Calculated properties

With DFT-LDA, we obtain for an anatase TiO2 supercell of 8 formula units with 2 Ta substituting for Ti and 2 N for O (most stable arrangement identified, P2221 cell fully relaxed at 0 GPa, ideal anatase axis convention with a ≤ b) (remark: the same calculation in r2SCAN+rVV10 missed its lab check) a soft-mode frequency along a of 234 cm-1, a soft-mode frequency along b of 234 cm-1, a soft-mode frequency along c of 344 cm-1, a soft-mode share of the ionic permittivity along a of 0.32, a soft-mode share of the ionic permittivity along b of 0.32 and a soft-mode share of the ionic permittivity along c of 0.59.
With rev-vdW-DF2//r²SCAN+rVV10, we obtain for the ligand transfer F* + BCl3 → Cl* + BFCl2, which hands Cl to a top Zn atom (originally bonded to 4 F and 1 O) on fluorinated wurtzite ZnO(10-10) with 11.9 F/nm² (surface area of 1.34 nm² per cell) (remark: r2SCAN+rVV10 missed its lab check on barriers; a higher saddle may lie on the way; no saddle was found; the surface is metastable, as it has a lower form) an overall barrier (largest rise from any state to a later one, desorption included) of 0.28 eV.
Calculations on the reaction SiHI* → SiH* + I* on Cu(111) with r²SCAN+rVV10//rev-vdW-DF2 (remark: the same calculation in rev-vdW-DF2 missed its lab check) yield an activation barrier from the adsorbed reactant of 0.01 eV.
With r²SCAN+rVV10//rev-vdW-DF2, we obtain for the surface reaction CH2NH_ads → CH2_ads + NH_ads at the Al/Sc-terminated (111) surface of Al3Sc (remark: the same calculation in rev-vdW-DF2 missed its lab check) an activation barrier from the adsorbed reactant of 1.10 eV and an energy of the transition state relative to the gas-phase reactant of -1.21 eV.
Calculations on a substitutional N impurity at the O site in α-quartz SiO2 [P3_221, No. 154] (charge 0, spin 1/2, about C1 symmetry, nucleus: O with 2 Si at 1.61 to 1.62 Å, 2.74 Å from the atom with the most spin) with r²SCAN on HSE06 geometries yield a quadrupole coupling eQVzz/h of ¹⁷O of -4.98 MHz and a net spin on the atom (in its Voronoi cell) of 0.011 electrons.
Calculations on the reaction I2* → 2 I* on Ni-terminated δ-Ni2Si(100) (axes b < a < c) with harmonic transition-state theory on RPBE//rev-vdW-DF2 (remark: the saddle is mainly another motion than the bond's breaking; a reactant or product has no intact minimum) yield a log10 of the backward rate constant in s⁻¹ (300 °C, per site at unit coverages) of -6.5.
Calculations on Zr-substituted polar orthorhombic HfO2 (50% of cation sites) with plane-by-plane dopant filling of adjacent cation planes normal to the Pca2_1 c axis (crossing pathway (O through the cation planes, via Pbcm), uniform ferroelectric switching in a Hf16Zr16O64 supercell at zero stress) with HSE06 on r²SCAN+rVV10 geometries yield a calculated band gap (at the transition state) of 5.68 eV.
Calculations on H2O + P(O)(OH)2(OB(OH)2) → H3PO4 + B(OH)3 (in water) (pure water as a continuum only, non-dissociated solutes at 1 mol/L) with ωB97M-V/SMD//B3LYP-D4 (remark: checked against only a few measurements) yield a Gibbs energy of reaction at 25 °C of -17.3 kJ/mol and an electronic energy of reaction of -2.6 kJ/mol.
Calculations on an O atom (neighbours Ga at 1.83 Å (which has 4 O), Zn at 1.98 Å (5 O), In at 2.04 Å (5 O)) in amorphous InGaZnO4 (defect-free, quenched sample 3) with HSE06 ΔSCF on r²SCAN geometries (remark: not checked against measurements; a learned potential made the glass) yield a core-level O 1s binding-energy shift (relative to its element's mean in the defect-free film) of 0.00 eV.
Calculations on a Ga atom (with a share of the trapped electrons; neighbours O at 1.84, 1.86 and 1.89 Å; nearest metal Ga at 2.74 Å; 1.43 Å from the defect) at an O vacancy (charge 0; the missing O was bonded to 2 Ga and 2 Zn; nearest metals Ga at 1.4 Å, Ga at 1.6 Å, Zn at 2.1 Å, Zn at 2.5 Å and Zn at 3.3 Å) in amorphous In-Ga-Zn oxide (In:Ga:Zn = 1:3:6) with LAK on r²SCAN geometries (remark: such values missed their lab check; a learned potential made the glass) yield a quadrupole coupling C_Q of ⁷¹Ga of 5.3 MHz and a field-gradient asymmetry η of 0.86.
Calculations on a Ga atom (neighbours O at 1.78, 1.83, 1.87 and 1.88 Å; nearest metal In at 3.01 Å) in amorphous indium gallium oxide with an atomic In:Ga ratio of 3:1 (defect-free quenched configuration #4) with LAK ΔSCF on r²SCAN geometries (remark: not checked against measurements; a learned potential made the glass) yield a core-level Ga 2p binding-energy shift (relative to its element's mean in the defect-free film) of 0.04 eV.
With harmonic transition-state theory on r²SCAN+rVV10//rev-vdW-DF2, we obtain for the reaction Ni(Cp)* → Ni(cyclo[CCHCHCHCH])* + H* on Al/Ni-terminated NiAl(110) (remark: the same calculation in rev-vdW-DF2 missed its lab check on barriers) a log10 of the forward rate constant in s⁻¹ (200 °C) of -6.2, a log10 of the forward rate constant in s⁻¹ (300 °C) of -2.9, a log10 of the forward rate constant in s⁻¹ (400 °C) of -0.6 and a log10 of the backward rate constant in s⁻¹ (300 °C, per site at unit coverages) of 5.8.
Calculations on the gas-phase dissociative ionization e⁻ + WOF4(OMe2) → WOF4⁺ + Me2O + 2 e⁻ with B2GP-PLYP-D3(BJ)//ωB97X-D3(BJ) (remark: not checked against measurements) yield a thermochemical threshold energy at 0 K of 14.07 eV.
Calculations on cleavage along the (110) plane of PbS [Fm-3m, No. 225] (lead and sulfur in the top layer of each fracture surface, split between planes spaced 2.11 Å apart) with HSE06 on r²SCAN geometries (remark: not checked against measurements; may depend on the slab's thickness) yield a relaxed work of separation (both faces together, in the 1×1 cell) of 0.653 J/m².
Calculations on interstitial H next to interstitial O in beta-Si3N4 [P63/m] (net spin 1 μB at charge 0 and 0 μB at charge -1, in a metastable form at charge -1) with DD-r²SCAN (remark: one charge is never the lowest (negative U); such values missed their lab check) yield a relaxation energy (charge 0, from the geometry of charge -1) of 1.33 eV, a Huang Rhys factor (charge 0, from the geometry of charge -1) of 26, an effective phonon energy (charge 0, along the 0/-1 configuration coordinate) of 46 meV, a relaxation energy (charge -1, from the geometry of charge 0) of 1.63 eV, a Huang Rhys factor (charge -1, from the geometry of charge 0) of 25 and an effective phonon energy (charge -1, along the 0/-1 configuration coordinate) of 62 meV.
With PBEsol on r²SCAN geometries, we obtain for C interstitial at the (111) CTB in Rh [Fm-3m, No. 225] (remark: not checked against measurements) a segregation energy (on the lowest site in the fault, negative if bound) of 0.176 eV and a segregation energy (on the lowest site near the fault, negative if bound) of 0.019 eV.
With r2SCAN meta-GGA, we obtain for C11b WSi2 (112)[1-10] symmetric tilt grain boundary containing interstitial N (solute coverage of one atom per 0.82 nm²) (remark: not checked against measurements) a segregation energy from an interstitial site in bulk WSi2 (negative if bound) (most stable site) of -1.55 eV.
With DFT-LDA, we obtain for wurtzite-type Al0.75Sc0.25N containing O at 6.25% of anion sites and charge-balancing cation vacancies at 2.08% of cation sites ((0001) film, εxx = εyy = +1%, single SQS cell (Al35Sc12N45O3)) (remark: not checked against measurements) a static permittivity perpendicular to c (at fixed strain) of 9.33 and a static permittivity along c (at fixed strain) of 12.61.
Calculations on intact adsorbed SiHMe3 on clean (001) face of TiSi2 in the C54 structure (θ = 0.64 nm⁻²) with r²SCAN on r²SCAN+rVV10 geometries (remark: the thin slab distorts; the surface is metastable, as it has a lower form; at best metastable, as a reacted form is lower) yield a work function with the adsorbate of 3.34 eV.
Calculations on the electron-attachment-induced fragmentation of vapor-phase SiFBr2 into SiBr2⁻ and neutral F with r²SCAN-D4//ωB97X-D3(BJ) (remark: not checked against measurements) yield a thermochemical threshold energy at 0 K of 3.29 eV.
Calculations on monoclinic β-Ga2O3 (C2/m) with 8.33% of the Ga atoms replaced by Ge (3.2×10²¹ cm⁻³) (uncharged dopants in a regular array, each next to 4 oxygen atoms, r2SCAN lattice as before doping, mirror-only site symmetry, SOC ignored) with LAK on r²SCAN geometries (remark: the same calculation in HSE06 missed its lab check; another form is close in energy, and other methods may prefer it) yield an optical effective mass of the electrons of 0.566 m_e and a unscreened plasma energy of 2.78 eV.
With B2GP-PLYP-D3(BJ)//ωB97X-D3(BJ), we obtain for S–H bond cleavage on electron attachment to gas-phase SH giving H⁻ and neutral S (remark: not checked against measurements) a thermochemical threshold energy at 0 K of 3.02 eV.
Calculations on an isolated system of one neutral indium atom and one neutral cesium atom (collision treated classically, repulsive wall only, lowest state found, as a function of relative translational energy) with scalar-relativistic MP2 (remark: not checked against measurements) yield a momentum-transfer cross section (at 100 eV) of 5.94 Å², a momentum-transfer cross section (at 300 eV) of 3.74 Å², a momentum-transfer cross section (at 1000 eV) of 2.12 Å² and a momentum-transfer cross section (at 3000 eV) of 1.13 Å².
Calculations on the reaction HCl(g) → Cl(surface) + 1/2 H2(g) on Si(111), with one Cl on each top Si atom, after adsorbing 10.4 Cl per nm² (1.15 nm² cell) with RPBE//r²SCAN+rVV10 (remark: r2SCAN+rVV10 missed its lab check on metals; a rebuilt layer, which a real surface needn't reach) yield a mean reaction energy (from zero up to this coverage) of -0.32 eV.
With PBE0-D3(BJ)//ωB97X-D3(BJ), we obtain for the reaction Pt(C2H4)(CO)3(g) + e⁻ → Pt(CO)3⁻(g) + C2H4⁺(g) + e⁻ (remark: not checked against measurements) a thermochemical threshold energy at 0 K of 9.19 eV.
With LAK on r²SCAN geometries, we obtain for an O atom (bonded to 2 Ga and 1 Zn; 2.77 Å from the defect) at interstitial H (charge +1; as a hydroxyl; nearest metals Ga at 2.4 Å, Zn at 2.5 Å, Ga at 2.7 Å, Ga at 2.8 Å and Zn at 2.8 Å) in amorphous gallium zinc oxide with an atomic Ga:Zn ratio of 2:1 (remark: such values missed their lab check; a learned potential made the glass) a quadrupole coupling C_Q of ¹⁷O of 4.98 MHz.
With r²SCAN + Boltzmann transport with electron-phonon scattering, we obtain for ε1-Cu3Ge [Pmmn] (axes a < c < b) (remark: this method missed its lab check on Hall coefficients for a constant mean free path) an ordinary weak-field Hall coefficient at 295 K (negative if electron-like) (field along a) of 1.38 ×10⁻¹⁰ m³/C, an ordinary weak-field Hall coefficient at 295 K (negative if electron-like) (field along b) of 0.528 ×10⁻¹⁰ m³/C, an ordinary weak-field Hall coefficient at 295 K (negative if electron-like) (field along c) of 1.14 ×10⁻¹⁰ m³/C, an ordinary weak-field Hall coefficient at 295 K (negative if electron-like) (averaged over directions) of 1.02 ×10⁻¹⁰ m³/C and a phonon-limited Hall mobility at 295 K (from the means over directions) of 14 cm²/(V s).
With harmonic transition-state theory on rev-vdW-DF2, we obtain for the reaction Ru(cyclo[C(CHCH3)CHCHCHCH])(dmpd)* → Ru(dmpd)* + cyclo[C(CHCH3)CHCHCHCH]* on Ru(0001) (dmpd: 2,4-dimethylpentadienyl) (remark: this method missed its lab check on barriers; the barrier may be far too high, as the path may not begin at the reactant's lowest pose) a log10 of the forward rate constant in s⁻¹ (200 °C) of 4.1, a log10 of the forward rate constant in s⁻¹ (300 °C) of 5.6, a log10 of the forward rate constant in s⁻¹ (400 °C) of 6.7 and a log10 of the backward rate constant in s⁻¹ (300 °C, per site at unit coverages) of 2.3.
With HISS, we obtain for a substitutional C impurity at the O site in monoclinic HfO2 (O site in a shell of 3 Hf, mean radius 2.08 Å, charge states +4 and +3 with net moments of 0 μB and 1 μB respectively, the +3 state being metastable) (remark: it has rearranged away from the named sites; such values missed their lab check) a relaxation energy (charge +4, from the geometry of charge +3) of 1.62 eV, a Huang Rhys factor (charge +4, from the geometry of charge +3) of 37, an effective phonon energy (charge +4, along the +4/+3 configuration coordinate) of 40 meV, a relaxation energy (charge +3, from the geometry of charge +4) of 1.34 eV, a Huang Rhys factor (charge +3, from the geometry of charge +4) of 31 and an effective phonon energy (charge +3, along the +4/+3 configuration coordinate) of 39 meV.
Calculations on the reaction Hf(N(CH3)2)2(NH3)* → Hf(N(CH3)2)2(NH2)* + H* on Hf/N-terminated HfN(100) with optB88-vdW//rev-vdW-DF2 (remark: the same calculation in rev-vdW-DF2 missed its lab check; the program warned about an electronic state; the barrier may be too low, as DFT didn't follow the whole path) yield an activation barrier from the adsorbed reactant of 0.49 eV.
Calculations on the gas-phase reaction TaF3(OH)2 → TaF2(OH)2 + F with r²SCAN-D4//PBE0-D3(BJ) yield a bond dissociation enthalpy at 298 K of 591.4 kJ/mol.
With LDA on r²SCAN+rVV10 geometries, we obtain for a free-standing HfO2 slab (parent phase: tetragonal P42/nmc, orientation: (101), cation layers: 6) (indexed on a 3.6 × 3.6 × 5.2 Å cell, bare, doped with 1 Al for Hf and 1 interstitial H per 45 Å² cell, dopants in the middle layers) (remark: not checked against measurements; the doped film is only metastable) a solution energy (taking up corundum and H2O and giving off monoclinic HfO2) of 1.036 eV per Al and a magnitude of the change on doping in the vacuum-level step of 0.05 eV.